Relaxed structures from a DFT study of the etch step (*O)Si(OH)3 + H2O(g) + NH3(g) → *OH + NH3(g) + Si(OH)4(g) (H2O breaking the last Si-O back bond, with NH3 as the proton's relay; once the site has reacted with 2 H2O) on amorphous SiO2 with 4.1 OH per nm²

They can include metastable forms, forms that only their symmetry keeps from distorting, and reference structures, such as a clean host or a free molecule. Many lattices were held, and may come from another functional. Learned potentials proposed many of the starting structures, and made any amorphous part.

A slab (21 H, 1 N, 63 O and 29 Si atoms), relaxed in r2SCAN+rVV10 with the first 34 atoms held:
114
Lattice="12.0481 0 0 -0.1842 12.0409 0 0 0 27.5" pbc="T T F"
H 6.495 8.504 6
H 1.397 2.37 6.221
H 5.891 4.253 6.189
H 11.44 11.547 6.235
O 0.269 11.591 6.618
O 0.771 2.226 6.933
O 8.161 3.645 7.092
H 10.633 4.226 7.212
Si 6.606 3.958 7.436
Si 6.571 8.685 7.449
Si 0.771 0.764 7.654
O 7.192 10.182 7.743
H 2.94 4.14 7.884
Si 9.444 3.98 8.027
O 5.941 2.668 8.148
O 7.549 7.546 8.092
O 5.076 8.57 8.086
O 2.237 0.405 8.21
O 6.488 5.182 8.481
O 9.145 0.083 8.704
O 11.695 0.874 8.784
O 9.067 5.368 8.81
O 3.884 10.753 8.875
O 9.703 2.679 8.951
Si 7.654 6.183 8.968
Si 7.948 10.878 9
Si 3.326 0.06 9.347
Si 10.2 1.178 9.301
Si 4.285 9.267 9.312
O 8.806 9.659 9.647
O 2.968 8.441 9.835
O 6.863 11.426 10.101
O 5.329 9.28 10.562
O 2.308 11.819 10.685
Si 2.939 4.275 9.349
O 2.937 5.872 9.492
Si 5.341 2.531 9.648
O 4.478 1.157 9.664
O 4.316 3.723 9.989
O 1.715 3.567 10.187
O 7.361 6.48 10.525
O 6.608 2.72 10.644
Si 2.853 7.023 10.597
O 10.255 1.012 10.903
Si 9.298 9.551 11.187
O 10.861 9.877 11.345
O 1.452 6.785 11.377
O 4.168 7.029 11.559
Si 1.263 3.259 11.723
Si 7.162 11.538 11.712
O 11.712 3.041 11.787
O 9.001 8.088 11.772
O 9.068 3.117 11.888
Si 4.992 8.395 11.913
Si 10.381 2.157 12.046
Si 7.533 2.571 11.958
Si 7.709 7.136 11.951
O 8.461 10.64 12.039
Si 2.052 0.264 12.15
O 7.673 0.99 12.184
O 2.015 1.9 12.271
O 0.359 11.789 12.309
O 6.428 7.973 12.516
Si 11.669 10.393 12.641
O 1.678 4.517 12.678
Si 1.218 6.082 12.829
O 6.032 11.058 12.773
O 4.013 9.235 12.886
O 4.512 2.598 12.963
O 8.105 6.03 13.044
O 0.678 9.236 13.012
H 3.56 2.476 13.07
O 6.918 3.304 13.261
O 2.813 11.624 13.277
O 11.745 6.152 13.398
O 10.417 1.446 13.493
O 2.053 7.062 13.845
O 10.674 10.798 13.863
Si 5.448 3.394 13.997
Si 3.455 10.295 13.974
O 5.011 4.924 14.224
Si 1.307 8.449 14.299
Si 6.177 11.016 14.415
Si 10.696 0.239 14.547
H 8.092 3.952 14.466
Si 8.373 6.107 14.643
H 5.529 5.556 14.743
O 2.369 9.513 14.908
O 7.152 9.797 14.897
O 4.672 10.743 14.934
O 6.955 0.342 15.042
Si 11.352 6.593 14.954
O 9.751 6.873 14.971
H 8.082 10.022 15.028
H 6.377 1.148 15.163
O 8.434 4.553 15.16
O 0.053 0.643 15.283
H 6.998 7.767 15.293
O 0.077 8.018 15.254
H 8.583 0.345 15.415
O 5.563 2.538 15.385
O 7.118 6.809 15.4
O 9.522 0.162 15.643
H 0.285 12.012 15.829
O 11.854 5.547 16.033
H 5.978 2.96 16.185
H 9.992 3.064 16.189
H 11.473 4.621 16.226
H 11.469 2.384 16.366
N 10.894 3.177 16.641
H 7.634 4.044 16.732
O 6.976 3.64 17.331
H 10.747 3.113 17.643
H 7.453 2.998 17.865

A slab (21 H, 1 N, 63 O and 29 Si atoms), relaxed in r2SCAN+rVV10 with the first 34 atoms held:
114
Lattice="12.0481 0 0 -0.1842 12.0409 0 0 0 27.5" pbc="T T F"
H 6.495 8.504 6
H 1.397 2.37 6.221
H 5.891 4.253 6.189
H 11.44 11.547 6.235
O 0.269 11.591 6.618
O 0.771 2.226 6.933
O 8.161 3.645 7.092
H 10.633 4.226 7.212
Si 6.606 3.958 7.436
Si 6.571 8.685 7.449
Si 0.771 0.764 7.654
O 7.192 10.182 7.743
H 2.94 4.14 7.884
Si 9.444 3.98 8.027
O 5.941 2.668 8.148
O 7.549 7.546 8.092
O 5.076 8.57 8.086
O 2.237 0.405 8.21
O 6.488 5.182 8.481
O 9.145 0.083 8.704
O 11.695 0.874 8.784
O 9.067 5.368 8.81
O 3.884 10.753 8.875
O 9.703 2.679 8.951
Si 7.654 6.183 8.968
Si 7.948 10.878 9
Si 3.326 0.06 9.347
Si 10.2 1.178 9.301
Si 4.285 9.267 9.312
O 8.806 9.659 9.647
O 2.968 8.441 9.835
O 6.863 11.426 10.101
O 5.329 9.28 10.562
O 2.308 11.819 10.685
Si 2.944 4.271 9.349
O 2.932 5.869 9.494
Si 5.343 2.529 9.648
O 4.477 1.158 9.662
O 4.319 3.723 9.993
O 1.723 3.561 10.187
O 7.35 6.482 10.52
O 6.604 2.711 10.646
Si 2.855 7.022 10.593
O 10.263 1.015 10.903
Si 9.288 9.549 11.192
O 1.451 6.795 11.377
O 10.844 9.884 11.385
O 4.165 7.027 11.559
Si 1.27 3.247 11.721
Si 7.154 11.541 11.715
O 11.717 3.055 11.771
O 8.998 8.08 11.768
O 9.066 3.124 11.866
Si 7.702 7.132 11.945
Si 4.991 8.395 11.912
Si 10.383 2.172 12.037
Si 7.535 2.571 11.958
O 8.438 10.621 12.049
Si 2.056 0.255 12.156
O 7.684 0.989 12.18
O 2.014 1.891 12.274
O 0.368 11.77 12.323
O 6.424 7.966 12.515
O 1.686 4.514 12.676
Si 11.636 10.41 12.689
Si 1.229 6.077 12.817
O 6.022 11.067 12.775
O 4.011 9.226 12.891
O 8.093 6.02 13.029
O 4.531 2.484 13.135
O 0.604 9.217 13.087
H 3.579 2.426 13.263
O 6.922 3.302 13.255
O 2.816 11.607 13.281
O 11.758 6.133 13.408
O 10.427 1.474 13.483
O 2.055 7.048 13.85
O 10.646 10.858 13.9
Si 3.464 10.289 13.983
Si 5.517 3.31 14.107
Si 1.309 8.434 14.326
O 5.01 4.82 14.368
Si 6.193 10.98 14.416
H 8.246 3.86 14.502
Si 10.741 0.32 14.579
Si 8.398 6.038 14.62
H 5.585 5.481 14.782
H 8.073 9.827 14.771
Si 11.309 6.592 14.927
O 9.732 6.915 14.935
O 2.381 9.491 14.917
O 7.119 9.703 14.853
O 4.682 10.73 14.944
O 7.04 0.256 15.066
O 8.624 4.518 15.108
O 0.133 0.716 15.228
H 6.517 1.1 15.239
H 6.961 7.624 15.319
O 0.125 7.934 15.324
O 7.126 6.672 15.427
H 8.657 0.301 15.493
O 5.789 2.484 15.48
O 9.615 0.298 15.73
H 0.447 0.194 15.971
O 11.563 5.413 16.014
H 6.158 2.978 16.302
H 0.42 5.221 16.271
H 9.861 3.603 16.96
H 9.527 2.008 17.06
H 6.843 4.635 17.283
N 9.386 2.904 17.525
H 7.762 3.392 17.536
O 6.793 3.694 17.485
H 9.859 2.855 18.421

A slab (21 H, 1 N, 63 O and 29 Si atoms), relaxed in r2SCAN+rVV10 with the first 34 atoms held:
114
Lattice="12.0481 0 0 -0.1842 12.0409 0 0 0 27.5" pbc="T T F"
H 6.495 8.504 6
H 1.397 2.37 6.221
H 5.891 4.253 6.189
H 11.44 11.547 6.235
O 0.269 11.591 6.618
O 0.771 2.226 6.933
O 8.161 3.645 7.092
H 10.633 4.226 7.212
Si 6.606 3.958 7.436
Si 6.571 8.685 7.449
Si 0.771 0.764 7.654
O 7.192 10.182 7.743
H 2.94 4.14 7.884
Si 9.444 3.98 8.027
O 5.941 2.668 8.148
O 7.549 7.546 8.092
O 5.076 8.57 8.086
O 2.237 0.405 8.21
O 6.488 5.182 8.481
O 9.145 0.083 8.704
O 11.695 0.874 8.784
O 9.067 5.368 8.81
O 3.884 10.753 8.875
O 9.703 2.679 8.951
Si 7.654 6.183 8.968
Si 7.948 10.878 9
Si 3.326 0.06 9.347
Si 10.2 1.178 9.301
Si 4.285 9.267 9.312
O 8.806 9.659 9.647
O 2.968 8.441 9.835
O 6.863 11.426 10.101
O 5.329 9.28 10.562
O 2.308 11.819 10.685
Si 2.93 4.265 9.351
O 2.963 5.865 9.501
Si 5.343 2.514 9.635
O 4.487 1.139 9.666
O 4.303 3.691 9.958
O 1.701 3.595 10.207
O 7.377 6.475 10.532
O 6.603 2.69 10.624
Si 2.849 7.025 10.584
O 10.21 1.011 10.903
Si 9.291 9.56 11.193
O 1.446 6.801 11.355
O 10.855 9.875 11.365
O 4.161 7.045 11.568
Si 1.23 3.252 11.734
Si 7.157 11.547 11.721
O 11.681 3.003 11.762
O 8.985 8.104 11.798
O 9.007 3.104 11.932
Si 5.005 8.418 11.922
Si 7.46 2.584 11.997
Si 7.726 7.108 11.972
O 8.478 10.672 12.035
Si 2.049 0.283 12.146
Si 10.329 2.152 12.055
O 7.594 0.998 12.228
O 2.038 1.919 12.271
O 0.352 11.812 12.28
H 4.563 5.447 12.377
O 6.413 7.916 12.52
O 4.361 4.541 12.65
Si 11.666 10.424 12.644
O 1.527 4.53 12.707
Si 1.156 6.106 12.793
O 6.051 10.988 12.772
O 4.014 9.234 12.899
O 0.688 9.264 13.004
O 8.124 5.998 13.056
O 6.693 3.34 13.18
O 11.673 6.265 13.323
O 2.797 11.621 13.273
O 10.402 1.432 13.491
H 3.527 2.222 13.676
Si 5.198 3.695 13.734
O 2.002 7.048 13.847
O 10.712 10.832 13.896
O 4.444 2.276 13.968
Si 3.468 10.318 13.979
Si 1.306 8.477 14.284
Si 6.218 10.912 14.417
Si 10.808 0.294 14.57
Si 8.403 5.923 14.663
O 7.026 9.551 14.849
Si 11.308 6.662 14.878
O 2.388 9.506 14.909
H 7.981 9.658 14.935
O 4.685 10.773 14.932
O 9.722 6.838 15.007
O 7.212 0.092 15.059
O 8.585 4.41 15.12
O 0.217 0.748 15.151
O 5.306 4.429 15.181
H 6.901 7.511 15.234
O 0.067 8.048 15.248
H 5.824 5.247 15.294
H 6.925 1.011 15.384
O 7.111 6.581 15.425
H 8.803 0.146 15.572
H 7.496 3.032 15.632
O 9.759 0.256 15.793
H 9.247 4.001 15.842
H 0.587 0.225 15.866
O 11.811 5.492 15.901
O 6.955 2.37 16.115
H 0.699 5.514 16.124
H 6.108 2.833 16.199
H 11.038 3.434 16.645
H 9.935 2.198 16.673
N 10.065 3.201 16.809
H 9.846 3.421 17.774

A slab (21 H, 1 N, 63 O and 29 Si atoms), relaxed in r2SCAN+rVV10 with the first 34 atoms held:
114
Lattice="12.0481 0 0 -0.1842 12.0409 0 0 0 27.5" pbc="T T F"
H 6.495 8.504 6
H 1.397 2.37 6.221
H 5.891 4.253 6.189
H 11.44 11.547 6.235
O 0.269 11.591 6.618
O 0.771 2.226 6.933
O 8.161 3.645 7.092
H 10.633 4.226 7.212
Si 6.606 3.958 7.436
Si 6.571 8.685 7.449
Si 0.771 0.764 7.654
O 7.192 10.182 7.743
H 2.94 4.14 7.884
Si 9.444 3.98 8.027
O 5.941 2.668 8.148
O 7.549 7.546 8.092
O 5.076 8.57 8.086
O 2.237 0.405 8.21
O 6.488 5.182 8.481
O 9.145 0.083 8.704
O 11.695 0.874 8.784
O 9.067 5.368 8.81
O 3.884 10.753 8.875
O 9.703 2.679 8.951
Si 7.654 6.183 8.968
Si 7.948 10.878 9
Si 3.326 0.06 9.347
Si 10.2 1.178 9.301
Si 4.285 9.267 9.312
O 8.806 9.659 9.647
O 2.968 8.441 9.835
O 6.863 11.426 10.101
O 5.329 9.28 10.562
O 2.308 11.819 10.685
Si 2.958 4.245 9.357
O 2.963 5.843 9.52
Si 5.357 2.507 9.639
O 4.478 1.149 9.659
O 4.336 3.7 10.024
O 1.736 3.51 10.166
O 7.355 6.452 10.538
O 6.656 2.637 10.58
Si 2.856 7.023 10.588
O 10.269 1.016 10.903
Si 9.273 9.535 11.2
O 1.441 6.827 11.344
O 10.832 9.874 11.391
O 4.171 7.025 11.572
Si 1.288 3.232 11.717
Si 7.153 11.562 11.717
O 11.738 3.033 11.785
O 8.998 8.055 11.753
Si 7.555 2.58 11.926
O 9.087 3.134 11.867
Si 4.993 8.415 11.919
Si 10.391 2.169 12.042
Si 7.695 7.122 11.968
O 8.406 10.603 12.049
Si 2.046 0.247 12.154
O 7.734 1.002 12.194
O 2.049 1.884 12.277
O 0.357 11.76 12.323
O 6.431 8.011 12.499
O 1.742 4.541 12.583
Si 11.644 10.382 12.688
Si 1.224 6.076 12.771
O 5.971 11.178 12.765
H 4.692 5.436 12.884
O 4.012 9.236 12.895
O 6.81 3.397 13.07
O 7.998 6.068 13.138
O 0.604 9.189 13.103
O 11.755 6.131 13.333
O 2.771 11.581 13.288
H 3.577 2.389 13.412
O 10.425 1.457 13.49
O 4.516 2.286 13.611
O 4.774 5.007 13.745
O 2.077 7.02 13.808
Si 5.465 3.558 13.95
O 10.661 10.816 13.901
Si 3.435 10.277 13.993
Si 1.311 8.379 14.331
Si 6.097 11.212 14.411
Si 10.602 0.253 14.554
Si 8.277 6.39 14.721
Si 11.24 6.568 14.843
O 9.731 7.126 14.789
O 2.379 9.444 14.924
O 7.192 10.114 14.902
O 4.63 10.79 14.942
O 6.768 0.593 15.029
O 0.732 3.355 15.079
H 6.191 1.352 15.208
H 7.098 8.256 15.167
H 8.048 10.481 15.183
O 0.158 7.82 15.327
H 8.485 0.567 15.39
O 11.931 0.667 15.424
H 0.541 2.443 15.351
H 3.25 5.244 15.449
O 7.138 7.307 15.381
O 9.322 0.078 15.52
O 5.891 3.374 15.515
H 1.607 3.643 15.481
O 8.3 4.966 15.524
H 11.821 4.496 15.574
H 6.702 3.864 15.749
O 11.25 5.294 15.825
H 9.183 4.733 15.852
N 2.93 4.565 16.137
H 0.088 0.115 16.184
H 3.768 4.086 16.454
H 2.568 5.087 16.929

A slab (16 H, 62 O and 29 Si atoms), relaxed in r2SCAN+rVV10 with the first 34 atoms held:
107
Lattice="12.0481 0 0 -0.1842 12.0409 0 0 0 27.5" pbc="T T F"
H 6.495 8.504 6
H 1.397 2.37 6.221
H 5.891 4.253 6.189
H 11.44 11.547 6.235
O 0.269 11.591 6.618
O 0.771 2.226 6.933
O 8.161 3.645 7.092
H 10.633 4.226 7.212
Si 6.606 3.958 7.436
Si 6.571 8.685 7.449
Si 0.771 0.764 7.654
O 7.192 10.182 7.743
H 2.94 4.14 7.884
Si 9.444 3.98 8.027
O 5.941 2.668 8.148
O 7.549 7.546 8.092
O 5.076 8.57 8.086
O 2.237 0.405 8.21
O 6.488 5.182 8.481
O 9.145 0.083 8.704
O 11.695 0.874 8.784
O 9.067 5.368 8.81
O 3.884 10.753 8.875
O 9.703 2.679 8.951
Si 7.654 6.183 8.968
Si 7.948 10.878 9
Si 3.326 0.06 9.347
Si 10.2 1.178 9.301
Si 4.285 9.267 9.312
O 8.806 9.659 9.647
O 2.968 8.441 9.835
O 6.863 11.426 10.101
O 5.329 9.28 10.562
O 2.308 11.819 10.685
Si 2.927 4.268 9.351
O 2.958 5.868 9.498
Si 5.339 2.523 9.641
O 4.486 1.146 9.665
O 4.305 3.705 9.969
O 1.706 3.584 10.204
O 7.347 6.482 10.527
Si 2.847 7.023 10.589
O 6.581 2.711 10.663
O 10.236 1.001 10.9
Si 9.3 9.556 11.191
O 1.448 6.792 11.364
O 10.863 9.881 11.363
O 4.172 7.03 11.566
Si 1.263 3.243 11.743
Si 7.158 11.539 11.715
O 11.712 2.99 11.794
O 8.994 8.086 11.766
O 9.051 3.112 11.891
Si 4.988 8.423 11.917
Si 7.515 2.576 11.981
Si 7.698 7.145 11.951
O 8.456 10.641 12.037
Si 10.359 2.14 12.052
Si 2.064 0.28 12.154
O 7.656 0.992 12.196
O 2.059 1.909 12.267
O 0.376 11.788 12.329
H 4.594 5.42 12.465
O 6.415 7.986 12.521
O 1.585 4.526 12.697
Si 11.673 10.398 12.663
O 4.49 4.506 12.77
Si 1.18 6.095 12.813
O 6.015 11.057 12.765
O 3.98 9.235 12.87
O 0.662 9.219 13.041
O 8.03 6.037 13.065
O 6.853 3.305 13.255
O 2.821 11.628 13.282
O 11.705 6.236 13.356
O 10.363 1.417 13.489
O 2.048 7.042 13.834
Si 5.4 3.755 13.855
O 10.683 10.793 13.88
Si 3.444 10.293 13.977
O 4.728 2.298 14.193
Si 1.317 8.435 14.313
H 3.795 2.252 14.418
Si 6.146 11.097 14.414
Si 10.608 0.222 14.558
Si 8.37 6.225 14.65
H 6.056 1.207 14.824
O 9.701 7.129 14.828
Si 11.254 6.686 14.882
O 2.38 9.492 14.916
O 4.663 10.718 14.932
O 6.741 0.525 14.977
H 8.116 4.051 15
O 7.212 10.001 14.957
O 5.645 4.53 15.245
H 8.08 10.373 15.198
O 8.696 4.769 15.283
H 5.838 5.477 15.322
H 7.029 7.905 15.303
O 0.126 7.972 15.308
H 8.504 0.525 15.399
O 11.919 0.683 15.4
O 7.114 6.941 15.397
O 9.129 12.033 15.503
O 11.511 5.501 15.945
H 10.805 4.846 16.012
H 0.057 0.229 16.225

A slab (14 H, 59 O and 28 Si atoms), relaxed in r2SCAN+rVV10 with the first 34 atoms held:
101
Lattice="12.0481 0 0 -0.1842 12.0409 0 0 0 27.5" pbc="T T F"
H 6.495 8.504 6
H 1.397 2.37 6.221
H 5.891 4.253 6.189
H 11.44 11.547 6.235
O 0.269 11.591 6.618
O 0.771 2.226 6.933
O 8.161 3.645 7.092
H 10.633 4.226 7.212
Si 6.606 3.958 7.436
Si 6.571 8.685 7.449
Si 0.771 0.764 7.654
O 7.192 10.182 7.743
H 2.94 4.14 7.884
Si 9.444 3.98 8.027
O 5.941 2.668 8.148
O 7.549 7.546 8.092
O 5.076 8.57 8.086
O 2.237 0.405 8.21
O 6.488 5.182 8.481
O 9.145 0.083 8.704
O 11.695 0.874 8.784
O 9.067 5.368 8.81
O 3.884 10.753 8.875
O 9.703 2.679 8.951
Si 7.654 6.183 8.968
Si 7.948 10.878 9
Si 3.326 0.06 9.347
Si 10.2 1.178 9.301
Si 4.285 9.267 9.312
O 8.806 9.659 9.647
O 2.968 8.441 9.835
O 6.863 11.426 10.101
O 5.329 9.28 10.562
O 2.308 11.819 10.685
Si 2.934 4.272 9.352
O 2.975 5.869 9.494
Si 5.336 2.524 9.639
O 4.488 1.148 9.663
O 4.305 3.703 10.007
O 1.704 3.581 10.187
O 7.334 6.463 10.526
Si 2.866 7.023 10.593
O 6.589 2.711 10.656
O 10.254 1.031 10.905
Si 9.287 9.52 11.195
O 1.455 6.788 11.349
O 10.841 9.87 11.382
O 4.173 7.038 11.573
Si 1.281 3.247 11.735
Si 7.157 11.52 11.712
O 11.721 3.042 11.812
O 8.999 8.039 11.752
O 9.048 3.133 11.893
Si 4.985 8.418 11.923
Si 7.532 2.543 11.955
Si 7.677 7.131 11.951
O 8.413 10.578 12.05
Si 10.376 2.173 12.055
Si 2.053 0.27 12.154
O 7.72 0.971 12.171
O 2.049 1.899 12.244
O 0.363 11.779 12.318
O 6.434 8.026 12.507
O 1.692 4.526 12.668
Si 11.65 10.401 12.678
Si 1.223 6.086 12.8
O 5.988 11.13 12.765
O 4.013 9.251 12.896
O 7.949 6.009 13.075
O 0.623 9.219 13.082
H 6.312 3.953 13.222
O 6.779 3.113 13.297
O 11.745 6.162 13.346
O 2.807 11.616 13.276
O 10.369 1.464 13.499
O 2.065 7.051 13.819
O 10.645 10.835 13.871
Si 3.442 10.3 13.993
Si 1.313 8.421 14.328
H 6.471 1.421 14.45
Si 6.121 11.188 14.411
Si 10.637 0.257 14.567
Si 8.3 6.269 14.661
H 8.113 4.058 14.846
O 9.704 7.077 14.759
O 6.766 0.628 14.921
Si 11.249 6.623 14.852
O 2.384 9.478 14.921
O 4.65 10.792 14.941
O 7.19 10.122 15.001
H 8.067 10.478 15.223
O 8.497 4.798 15.332
O 0.13 7.895 15.305
H 7.109 8.063 15.295
O 12.02 0.52 15.37
H 8.523 0.584 15.359
O 7.141 7.1 15.403
O 9.367 0.143 15.564
O 11.432 5.412 15.908
H 0.02 1.247 15.995
H 10.635 4.888 16.056

A slab (21 H, 1 N, 63 O and 29 Si atoms), relaxed in r2SCAN+rVV10 with the first 34 atoms held:
114
Lattice="12.0481 0 0 -0.1842 12.0409 0 0 0 27.5" pbc="T T F"
H 6.495 8.504 6
H 1.397 2.37 6.221
H 5.891 4.253 6.189
H 11.44 11.547 6.235
O 0.269 11.591 6.618
O 0.771 2.226 6.933
O 8.161 3.645 7.092
H 10.633 4.226 7.212
Si 6.606 3.958 7.436
Si 6.571 8.685 7.449
Si 0.771 0.764 7.654
O 7.192 10.182 7.743
H 2.94 4.14 7.884
Si 9.444 3.98 8.027
O 5.941 2.668 8.148
O 7.549 7.546 8.092
O 5.076 8.57 8.086
O 2.237 0.405 8.21
O 6.488 5.182 8.481
O 9.145 0.083 8.704
O 11.695 0.874 8.784
O 9.067 5.368 8.81
O 3.884 10.753 8.875
O 9.703 2.679 8.951
Si 7.654 6.183 8.968
Si 7.948 10.878 9
Si 3.326 0.06 9.347
Si 10.2 1.178 9.301
Si 4.285 9.267 9.312
O 8.806 9.659 9.647
O 2.968 8.441 9.835
O 6.863 11.426 10.101
O 5.329 9.28 10.562
O 2.308 11.819 10.685
Si 2.932 4.265 9.352
O 2.966 5.866 9.487
Si 5.34 2.522 9.639
O 4.483 1.148 9.661
O 4.305 3.703 9.996
O 1.699 3.596 10.198
O 7.361 6.471 10.533
O 6.601 2.699 10.631
Si 2.855 7.02 10.58
O 10.226 0.998 10.9
Si 9.303 9.563 11.193
O 1.445 6.801 11.338
O 10.865 9.897 11.37
O 4.178 7.015 11.557
Si 1.249 3.239 11.731
Si 7.154 11.54 11.718
O 11.7 2.985 11.783
O 9.001 8.09 11.766
O 9.04 3.105 11.902
Si 4.993 8.41 11.91
Si 7.5 2.578 11.973
Si 7.71 7.142 11.956
O 8.457 10.648 12.035
Si 10.348 2.132 12.058
Si 2.08 0.286 12.157
O 7.629 0.995 12.207
O 2.06 1.915 12.242
O 0.392 11.797 12.354
O 6.422 7.983 12.513
H 4.592 5.364 12.594
O 1.547 4.535 12.684
Si 11.672 10.412 12.675
Si 1.154 6.107 12.777
O 6.017 11.041 12.768
O 3.985 9.211 12.871
O 0.654 9.217 13.041
O 4.366 4.577 13.11
O 8.033 6.054 13.096
O 6.782 3.345 13.184
O 11.68 6.265 13.323
O 2.842 11.61 13.265
O 10.373 1.414 13.494
O 2.032 7.03 13.818
O 10.697 10.806 13.896
Si 5.407 3.693 13.967
Si 3.456 10.281 13.969
O 4.777 2.242 14.317
Si 1.317 8.435 14.304
Si 6.154 11.091 14.417
Si 10.634 0.235 14.593
H 3.857 2.084 14.663
Si 8.33 6.303 14.682
H 6.041 1.195 14.815
Si 11.227 6.715 14.844
O 9.688 7.181 14.812
O 2.39 9.477 14.909
O 4.671 10.697 14.934
O 6.737 0.515 14.983
O 7.226 9.998 14.959
H 2.692 4.87 15.125
H 8.089 10.383 15.205
H 0.628 1.084 15.254
O 0.137 7.954 15.308
H 7.005 8.023 15.26
H 8.515 0.536 15.382
O 2.358 1.819 15.379
O 5.82 4.439 15.365
O 8.631 4.893 15.427
H 5.824 5.407 15.405
O 7.074 7.058 15.381
O 11.865 0.632 15.548
O 9.131 12.035 15.502
H 7.852 4.331 15.559
H 2.273 2.808 15.662
N 2.289 4.402 15.933
O 11.443 5.484 15.883
H 10.662 4.921 15.996
H 1.343 4.763 16.053
H 2.55 1.332 16.19
H 2.834 4.688 16.739

A slab (16 H, 62 O and 29 Si atoms), relaxed in r2SCAN+rVV10 with the first 34 atoms held:
107
Lattice="12.0481 0 0 -0.1842 12.0409 0 0 0 27.5" pbc="T T F"
H 6.495 8.504 6
H 1.397 2.37 6.221
H 5.891 4.253 6.189
H 11.44 11.547 6.235
O 0.269 11.591 6.618
O 0.771 2.226 6.933
O 8.161 3.645 7.092
H 10.633 4.226 7.212
Si 6.606 3.958 7.436
Si 6.571 8.685 7.449
Si 0.771 0.764 7.654
O 7.192 10.182 7.743
H 2.94 4.14 7.884
Si 9.444 3.98 8.027
O 5.941 2.668 8.148
O 7.549 7.546 8.092
O 5.076 8.57 8.086
O 2.237 0.405 8.21
O 6.488 5.182 8.481
O 9.145 0.083 8.704
O 11.695 0.874 8.784
O 9.067 5.368 8.81
O 3.884 10.753 8.875
O 9.703 2.679 8.951
Si 7.654 6.183 8.968
Si 7.948 10.878 9
Si 3.326 0.06 9.347
Si 10.2 1.178 9.301
Si 4.285 9.267 9.312
O 8.806 9.659 9.647
O 2.968 8.441 9.835
O 6.863 11.426 10.101
O 5.329 9.28 10.562
O 2.308 11.819 10.685
Si 2.935 4.267 9.353
O 2.966 5.867 9.498
Si 5.341 2.521 9.639
O 4.483 1.148 9.663
O 4.312 3.706 9.983
O 1.712 3.584 10.202
O 7.353 6.465 10.535
O 6.595 2.693 10.643
Si 2.85 7.023 10.589
O 10.237 1.003 10.901
Si 9.297 9.547 11.192
O 1.451 6.791 11.361
O 10.859 9.877 11.371
O 4.175 7.031 11.566
Si 1.26 3.243 11.738
Si 7.16 11.54 11.714
O 11.71 2.997 11.782
O 8.996 8.073 11.759
O 9.049 3.119 11.879
Si 4.99 8.426 11.917
Si 10.357 2.148 12.047
Si 7.517 2.573 11.969
Si 7.699 7.136 11.96
O 8.446 10.627 12.038
Si 2.063 0.278 12.155
O 7.67 0.99 12.195
O 2.051 1.908 12.267
O 0.377 11.783 12.331
H 4.599 5.457 12.499
O 6.42 7.995 12.512
O 1.58 4.526 12.694
Si 11.665 10.4 12.671
Si 1.182 6.097 12.811
O 6.01 11.073 12.764
O 4.452 4.587 12.9
O 3.986 9.239 12.872
O 8.01 6.057 13.111
O 0.645 9.218 13.063
O 6.821 3.308 13.211
O 2.823 11.627 13.281
O 11.71 6.24 13.358
O 10.367 1.435 13.488
O 2.054 7.044 13.829
Si 5.433 3.794 13.886
O 10.667 10.814 13.876
Si 3.445 10.295 13.98
O 4.742 2.367 14.299
Si 1.321 8.432 14.324
Si 6.141 11.128 14.411
H 3.812 2.338 14.541
Si 10.615 0.236 14.561
Si 8.327 6.35 14.692
H 6.04 1.24 14.83
O 9.702 7.2 14.785
Si 11.235 6.701 14.872
O 2.39 9.485 14.918
O 4.665 10.728 14.933
O 6.729 0.557 14.968
O 7.226 10.051 14.959
H 7.046 8.117 15.245
H 8.081 10.432 15.229
H 8.499 0.586 15.347
O 5.814 4.591 15.253
H 5.753 5.556 15.314
O 0.143 7.95 15.324
O 11.97 0.53 15.408
O 7.09 7.151 15.368
O 9.322 0.095 15.525
O 8.594 4.951 15.474
H 7.791 4.426 15.611
O 11.4 5.486 15.924
H 11.931 1.185 16.108
H 10.584 4.986 16.071
